Within r2SCAN, Ba<sub>7</sub>PtTi<sub>32</sub>O<sub>72</sub> (Amm2, No. 38) is found to have a density of 4.58 g/cm³, an energy above competing phases of 17 meV/atom and a cohesive energy of 6.64 eV/atom.
Within r2SCAN, Zr15Ni16Sn14Sb2 (Fmm2) is found to have a density of 7.68 g/cm³, an energy above competing phases of 49 meV/atom, a cohesive energy of 5.17 eV/atom and a states at Fermi level of 0.46 per eV per atom.
NaLiSbAsO<sub>6</sub> (R3, No. 146) was studied in r2SCAN+rVV10, where its density equals 4.72 g/cm³, its energy above competing phases equals 35 meV/atom and its cohesive energy equals 4.35 eV/atom.
Within r2SCAN, Hf(CN<sub>2</sub>)Cl<sub>2</sub> (Cmmm, No. 65) is found to have a density of 3.48 g/cm³ and a cohesive energy of 5.50 eV/atom.
BaLuHO<sub>2</sub> (P3<sub>2</sub>21, No. 154) was studied in r2SCAN, where its density equals 7.22 g/cm³, its energy above competing phases equals 4 meV/atom and its cohesive energy equals 5.54 eV/atom.
Ta<sub>3</sub>VC<sub>4</sub> (Pm-3m, No. 221) was studied in r2SCAN, where its density equals 12.38 g/cm³, its energy above competing phases equals 18 meV/atom, its cohesive energy equals 7.99 eV/atom and its states at Fermi level equals 0.32 per eV per atom.
SnS (P2<sub>1</sub>3, No. 198) was studied in r2SCAN, where its density equals 4.54 g/cm³, its energy above competing phases equals 38 meV/atom and its cohesive energy equals 3.56 eV/atom. As measured, SnS (Pnma) has a density of 5.08 g/cm³ (288 to 298 K) and a cohesive energy of 682 kJ/mol (heats of formation).
Within optB86b-vdW, BiO(NO3) (Cmme) is found to have a density of 5.75 g/cm³ and an energy above competing phases of 112 meV/atom. Experiment gives BiO(NO3) (phase not stated) a density of 4.93 g/cm³ (298 K).